| Formula | Symmetry | Theory | D(E) averaged from about 0.2 eV below to about 0.2 eV above E_F [states/eV per atom] |
|---|---|---|---|
| tetragonal Mg3Cu4Sn | #139 | DFT-LDA | 0.230 |
| cubic Ru3As | #223 | DFT-LDA | 1.673 |